{"compound": "α-aluminum(III) oxide", "system": "La incorporated on the Al sublattice, charge +1, spin 1/2, about C1 symmetry, nucleus: Al with 6 O at 1.84 to 1.98 Å, 1.88 Å from the atom with the most spin", "method": "DFT-HSE06", "remark": "the isotropic part lacks core polarization", "isotropic ²⁷Al HFCC [MHz]": -11.0, "²⁷Al dipolar hyperfine coupling b (A_∥ = a_iso + 2b) [MHz]": 0.74}
{"compound": "wurtzite aluminium nitride", "system": "N-site vacancy complexed with an Al-site vacancy, charge -1, spin 1/2, about Cs symmetry, nucleus: Al with 3 N at 1.84 to 1.85 Å, with the most spin, mean of 2 alike", "method": "DFT-HSE06", "remark": "the isotropic part lacks core polarization", "isotropic ²⁷Al HFCC [MHz]": 108, "²⁷Al dipolar hyperfine coupling b (A_∥ = a_iso + 2b) [MHz]": 16.5}